{"compound": "Bi2In3SbTe9", "system": "neutral point defect v_Bi in a sheet, simulation box of 30 atoms", "method": "r²SCAN+rVV10+SOC", "remark": "doubtful", "work function Φ [eV]": 4.81}
{"compound": "(1 0 0)-oriented BaPt2Ga2 surface", "space_group": "P4/nmm", "system": "4.4 Å slab", "method": "HSE06", "remark": "doubtful", "work function Φ [eV]": 3.11}
{"compound": "BaCd2", "space_group": "Imma", "system": "(110) surface, 11.0 Å film", "method": "r²SCAN+rVV10+SOC", "work function Φ [eV]": 2.94}
{"compound": "(0 0 1)-oriented Pt4Ag surface", "space_group": "C2/m", "system": "12.0 Å slab", "method": "LDA", "work function Φ [eV]": 6.07}
{"compound": "(1 0 0)-oriented Rh2ZnIn2 surface", "space_group": "P4/mbm", "system": "9.8 Å slab", "method": "PBEsol", "work function Φ [eV]": 4.35}
{"compound": "(11-20)-oriented LaYZn2In2 surface", "space_group": "P-3m1", "system": "4.6 Å slab", "method": "HSE06", "work function Φ [eV]": 3.66}
{"compound": "(0 1 0)-oriented Ti4W surface", "space_group": "P2_1/m", "system": "6.9 Å slab", "method": "rev-vdW-DF2", "work function Φ [eV]": 4.52}
{"compound": "(1 0 0)-oriented ScHfIr2 surface", "space_group": "I4/mmm", "system": "4.4 Å slab", "method": "r2SCAN", "work function Φ [eV]": 3.97}
{"compound": "(1 1 0)-oriented CoNiSi surface", "space_group": "Pnma", "system": "4.4 Å slab", "method": "PBEsol", "work function Φ [eV]": 4.89}
{"compound": "(10-10)-oriented Zr3C2N surface", "space_group": "P-3m1", "system": "5.7 Å slab", "method": "r2SCAN", "work function Φ [eV]": 4.05}
{"compound": "(0 1 0)-oriented MnPt2Zn8 surface", "space_group": "Immm", "system": "3.5 Å slab", "method": "optB88-vdW", "remark": "not the ground state", "work function Φ [eV]": 3.87}
{"compound": "(11-20)-oriented Mn2Fe4Ni surface", "space_group": "R-3m", "system": "4.8 Å slab", "method": "r2SCAN", "remark": "doubtful", "work function Φ [eV]": 3.83}
{"compound": "(0 1 0)-oriented Pd2B surface", "space_group": "Pnnm", "system": "5.1 Å slab", "method": "SG4", "work function Φ [eV]": 4.60}
{"compound": "(10-10)-oriented Y3IrAg2 surface", "space_group": "P-3m1", "system": "17.1 Å slab", "method": "r2SCAN", "work function Φ [eV]": 3.29}
{"compound": "NbPt6Ni2", "system": "(100) slab, ~11 Å thick, indexed on the ordered crystal's axes", "method": "r2SCAN", "work function Φ [eV]": 5.10}
{"compound": "SrPd5Bi2", "space_group": "Immm", "system": "(001) surface, 11.5 Å film", "method": "r2SCAN", "work function Φ [eV]": 4.36}